Calculated properties

Q: What does optB88-vdW//rev-vdW-DF2 give for the reaction (CH3)2NNH2* → N(CH3)2* + NH2* on Ir(111) precovered with 1.9 (MeCp) per nm² (1.61 nm² of surface per periodic cell) (remark: the same calculation in rev-vdW-DF2 missed its lab check on clean surfaces' barriers)?
A: The activation energy from the adsorbed reactant is 0.29 eV.

Task: estimate the RPBE//rev-vdW-DF2 result for the reaction CH2NH2* → CHNH2* + H* on Al/Cu-terminated θ-CuAl2(101).
Answer: activation energy from the adsorbed reactant 1.40 eV

Task: estimate the rev-vdW-DF2 result for the reaction NO* → N* + O* on Al/Cu-terminated η2-CuAl(001) (axes b < c < a) (remark: this method missed its lab check).
Answer: activation energy from the adsorbed reactant 0.16 eV

Q: What does optB88-vdW//rev-vdW-DF2 give for the dissociation of adsorbed SiHOCH(CH3)2 into adsorbed SiOCH(CH3)2 and H on the Si/Ti-terminated Ti5Si3(0001) surface (remark: the same calculation in rev-vdW-DF2 missed its lab check; the program warned about an electronic state; the barrier may be too low, as DFT didn't follow the whole path)?
A: The activation energy from the adsorbed reactant is 0.73 eV.

Task: estimate the RPBE//rev-vdW-DF2 result for the reaction SiHCl2* → SiCl2* + H* on Rh(100) (remark: the saddle is mainly another motion than the bond's breaking; the top lies below the separated reactants or products).
Answer: activation energy from the adsorbed reactant -0.02 eV

Task: estimate the RPBE//rev-vdW-DF2 result for the reaction Ru(cod)(CO)3* → Ru(cyclo[CCH2CH2CHCHCH2CH2CH])(CO)3* + H* on Ru(0001) precovered with 1.3 cod per nm² (1.59 nm² cell, cod: 1,5-cyclooctadiene) (remark: an adsorbed state may be short-lived; only an estimate, as no saddle converged).
Answer: activation energy from the adsorbed reactant 0.87 eV

Task: estimate the r²SCAN+rVV10//rev-vdW-DF2 result for the reaction NiCp(NO)* → Ni(Cp)* + NO* on Al/Ni-terminated NiAl(110) precovered with 22.4 Ni per nm² (0.94 nm² of surface per periodic cell) (remark: the same calculation in rev-vdW-DF2 missed its lab check on clean surfaces' barriers; the surface itself rearranges; may include the slab's own magnetism; the layer rearranges into a higher form than its reference, and a lower one may exist; an adsorbed state may be short-lived).
Answer: activation energy from the adsorbed reactant 0.14 eV

Q: What does r²SCAN+rVV10//rev-vdW-DF2 give for the reaction SiH3N(CH3)2* → SiH2N(CH3)2* + H* on Si-terminated PtSi(011) (axes b < a < c) precovered with 3.8 PF3 per nm² (1.58 nm² of surface per periodic cell) (remark: the same calculation in rev-vdW-DF2 missed its lab check on clean surfaces' barriers; the layer rearranges into a lower form than its reference; counts from the reactant's rearranged layer)?
A: The activation energy from the adsorbed reactant is 0.81 eV.

Task: estimate the rev-vdW-DF2 result for MoO2F2* dissociation to MoOF2* + O* on Si/Mo(110) with 10.7 Si atoms/nm² (1.12 nm² of surface per periodic cell) (remark: this method missed its lab check on clean surfaces' barriers; the surface itself rearranges; an adsorbed state may be short-lived; the barrier may be too high, as the path starts above the reactants' lowest state).
Answer: activation energy from the adsorbed reactant 1.12 eV

Task: estimate the rev-vdW-DF2 result for the reaction Ta(CH3)3Cl2* → Ta(CH3)3Cl* + Cl* on Al-terminated Al3Ta(110) precovered with 7.2 CH3 per nm² (1.4 nm² cell) (remark: this method missed its lab check on clean surfaces' barriers; the layer has a lower arrangement that the search missed; only an estimate, as no saddle converged).
Answer: activation energy from the adsorbed reactant 1.68 eV and transition-state energy referenced to the vapour-phase reactant 1.32 eV

Q: What does optB88-vdW//rev-vdW-DF2 give for the reaction CHCHCHCHC* → CHCHCH* + CHC* on Si-terminated Mo5Si3(110) (remark: the same calculation in rev-vdW-DF2 missed its lab check)?
A: The activation energy from the adsorbed reactant is 1.26 eV.

Q: What does rev-vdW-DF2 give for the reaction Zr(CH3)2Cp2* → Zr(CH3)2(Cp)* + (Cp)* on Si-terminated ZrSi2(021) (axes c < a < b) (remark: this method missed its lab check; the path may rise further; only an estimate, as no saddle converged)?
A: The activation energy from the adsorbed reactant is 2.13 eV and the transition-state energy referenced to the vapour-phase reactant is 0.89 eV.

Q: What does r²SCAN+rVV10//rev-vdW-DF2 give for the reaction Mo(PF3)5* → Mo(PF3)4* + PF3* on Mo/Si-terminated tetragonal MoSi2(110) (remark: the same calculation in rev-vdW-DF2 missed its lab check; only an estimate, as no saddle converged)?
A: The activation energy from the adsorbed reactant is 0.22 eV.

Q: What does RPBE//rev-vdW-DF2 give for the surface reaction Co(CH3NC(CH3)NCH2)_ads → Co_ads + CH3NC(CH3)NCH2_ads on Co/Si-terminated CoSi2(110) (remark: an earlier saddle may be higher)?
A: The activation energy from the adsorbed reactant is 0.23 eV.

Task: estimate the r²SCAN+rVV10//rev-vdW-DF2 result for the reaction (Cp)* → cyclo[CCHCHCHCH]* + H* on Si-terminated HfSi(210) (axes b < c < a) (remark: the same calculation in rev-vdW-DF2 missed its lab check).
Answer: activation energy from the adsorbed reactant 1.49 eV

Q: What does rev-vdW-DF2 give for Hf(NH2)Br3(a) → HfBr3(a) + NH2(a), HfN(100), Hf/N termination (remark: this method missed its lab check)?
A: The activation energy from the adsorbed reactant is 1.50 eV.

Q: What does rev-vdW-DF2 give for the reaction Al(iPr-amd)(CH3)* → Al(CH3)* + iPr-amd* on Al-terminated Ni2Al3(10-11) (iPr-amd: N,N'-diisopropylacetamidinate) (remark: this method missed its lab check; DFT didn't follow the whole path)?
A: The activation energy from the adsorbed reactant is 1.33 eV.

Task: estimate the optB88-vdW//rev-vdW-DF2 result for the formation of SiCH3* and an adsorbed iodine atom from SiICH3* on silicon-terminated C49-type TiSi2(021) (Miller indices for a < c < b) (remark: the same calculation in rev-vdW-DF2 missed its lab check; only an estimate, as no saddle converged).
Answer: activation energy from the adsorbed reactant 0.19 eV

Task: estimate the rev-vdW-DF2 result for the reaction NH* → H* + N* on Al/Co-terminated CoAl(110) precovered with 6.6 Al(CH3) per nm² (0.91 nm² of surface per periodic cell) (remark: this method missed its lab check on clean surfaces' barriers; an adsorbed state may be short-lived; the barrier may be too high, as the path starts above the reactants' lowest state; the layer rearranges into a higher form than its reference, and a lower one may exist).
Answer: activation energy from the adsorbed reactant 1.88 eV

Q: What does rev-vdW-DF2 give for the H-elimination step BH2N(C(CH3)(NCH3))(CH3)(ad) → BHN(C(CH3)(NCH3))(CH3)(ad) + H(ad) on Cu(111) (remark: this method missed its lab check; a lower, chelated state may have been missed)?
A: The activation energy from the adsorbed reactant is 0.72 eV.

Q: What does RPBE//rev-vdW-DF2 give for the reaction Co(iPr-dad)2* → Co(CH3CH(CH3)NCHCNCH(CH3)CH3)(iPr-dad)* + H* on Co/Si-terminated CoSi(100) precovered with 14.1 Si per nm² (1.56 nm² cell, iPr-dad: 1,4-diisopropyl-1,4-diazabutadiene) (remark: the surface itself rearranges; the reactant is unbound in this method, so this means little)?
A: The activation energy from the adsorbed reactant is 0.84 eV.

Task: estimate the RPBE//rev-vdW-DF2 result for the surface reaction SiH2F_ads → SiHF_ads + H_ads on NiSi(010) terminated by both Ni and Si atoms (axis convention b < a < c) (remark: a bond is so stretched that an adsorbate may be little more than its pieces; the saddle has no imaginary mode on a rigid slab; the barrier may be too low, as DFT didn't follow the whole path).
Answer: activation energy from the adsorbed reactant 0.16 eV

Task: estimate the r²SCAN+rVV10//rev-vdW-DF2 result for the reaction Zr(CH3)2(Cp)* → Zr(CH3)(Cp)* + CH3* on Al-terminated D023-ZrAl3(110) (remark: the same calculation in rev-vdW-DF2 missed its lab check).
Answer: activation energy from the adsorbed reactant 0.32 eV